DFT results

Formula, Space group, Theory, Quadrupole coupling size (In) [MHz], Highest NQR line (In) [MHz]
orthorhombic Au4Zn2In, Cmcm, r2SCAN, 357, 59.0